Computed values

Q: What does transition-state theory on rev-vdW-DF2//r²SCAN+rVV10 give for the reaction F* + HfCl4 → Cl* + HfFCl3 on amorphous HfO2 with 6.7 F per nm² (1.19 nm² cell, gas at 10 Pa) (remark: this method missed its lab check on sticking probabilities; includes a rearrangement of the surface; one patch of a glass that a learned potential made; the saddle may be that of another motion; the slab has a lower form)?
A: The Arrhenius activation energy of the reaction from the adsorbed state (250 °C) is 0.58 eV, the log10 of the rate constant of the reaction from the adsorbed state in s⁻¹ (250 °C) is 7.2 and the log10 of the forward rate per site in s⁻¹, ignoring the reverse reaction (250 °C) is 4.1.

Task: estimate the transition-state theory on rev-vdW-DF2//r²SCAN+rVV10 result for the reaction WF6 → WF5* + F* at a full inhibitor layer of acetic acid (bound by AcOH → C2H3O2* + ½ H2; 7.4 per nm²) on bare W(110) surface (cell footprint 1.48 nm², gas pressure set to 10 Pa) (remark: not checked against measurements; from a constrained structure, not a true saddle; the adsorbed precursor is ionized, so this holds only at about one per cell; the inhibitors move aside, over an unknown barrier; the product can fall back, so it assumes a further step that takes 1 s; the top may be a constrained point on the way into the layer; with estimated vibrations).
Answer: log10 of the net rate per site in s⁻¹, ignoring competing reactions (250 °C) -23.7, log10 of the net rate per site in s⁻¹, ignoring competing reactions (400 °C) -18.5 and log10 of the net rate per site in s⁻¹, ignoring competing reactions (550 °C) -15.5

Q: What does transition-state theory on r²SCAN+rVV10 give for HfCl4 adsorbed on a full inhibitor layer of 3-hexyne (bound by hexyne + H* → C6H11*; 3.1 per nm²) on TiN(111) with θ(O) = 1 at the next N sites and θ(H) = 1/3 on top of the O (cell footprint 1.62 nm², gas pressure set to 10 Pa) (remark: not checked against measurements; with estimated vibrations)?
A: The log10 of the equilibrium fractional coverage by the intact molecule, ignoring reactions (250 °C) is -9.2.

Q: What does transition-state theory on rev-vdW-DF2//r²SCAN+rVV10 give for H2 adsorbed on a full inhibitor layer of isopropanol (bound by iPrOH → C3H7O* + ½ H2; 3.8 per nm²) on bare Ru(0001) surface (1.57 nm² supercell) (remark: r2SCAN+rVV10 missed its lab check on layers' densities and losses; the adsorbed molecule has a nearly broken bond)?
A: The Arrhenius activation energy of molecular desorption (250 °C) is 0.23 eV, the log10 of the rate constant of molecular desorption in s⁻¹ (150 °C) is 12.1, the log10 of the rate constant of molecular desorption in s⁻¹ (250 °C) is 12.6, the log10 of the rate constant of molecular desorption in s⁻¹ (350 °C) is 12.9 and the log10 of the rate constant of molecular desorption in s⁻¹ (450 °C) is 13.2.

Task: estimate the transition-state theory on HSE06-D3(BJ)//r²SCAN+rVV10 result for the reaction O-H* + Ir(MeCp)(chd) → O-Ir(MeCp)(chd·H)* (Ir(MeCp)(chd) = (1,3-cyclohexadiene)(methylcyclopentadienyl)iridium) on SiOCH, modeled as methylated amorphous SiO₂ with 2.8 Si-CH₃ and 1.4 OH per nm² (cell footprint 1.45 nm², gas pressure set to 10 Pa) (remark: r2SCAN+rVV10 missed its lab check on sticking probabilities; one patch of a glass that a learned potential made; the slab may have a lower form).
Answer: Arrhenius activation energy of the reaction from the adsorbed state (250 °C) 1.50 eV, log10 of the rate constant of the reaction from the adsorbed state in s⁻¹ (250 °C) -3.0, log10 of the reverse rate constant in s⁻¹ (250 °C) 2.3 and log10 of the forward rate per site in s⁻¹, ignoring the reverse reaction (250 °C) -9.1

Q: What does r²SCAN+rVV10 give for the reaction [C4H9S]* + MoCl5 → Cl* + [C4H9S]MoCl4 at a full inhibitor layer of butanethiol (bound by BuSH → C4H9S* + ½ H2; 5.9 per nm²), less one molecule per cell, on bare Cu(100) (1.01 nm² cell) (remark: not checked against measurements; the reference layer relaxed to a lower form)?
A: The reaction energy (from the separated reactants to the separated products) is -0.19 eV.